| Crystal | Space group | Theory | Remark | Result |
|---|---|---|---|---|
| Al7As5Sb2 | I-4m2 | r²SCAN | - | hole mass (harmonic mean over directions) 0.277 m_e |
| Ag2SrSe2 | P-3m1 | HLE16 | - | hole mass (harmonic mean over directions) 0.571 m_e |
| MgSnF6 | P312 | r²SCAN | doubtful | hole mass (harmonic mean over directions) 3.733 m_e |
| HgGeCl6 | R-3 | PBEsol | - | hole mass (harmonic mean over directions) 1.447 m_e; shear modulus (Hill average) 5.39 GPa; Young's modulus (Hill average) 15.12 GPa; elastic constant C11 32.60 GPa; elastic constant C12 18.38 GPa |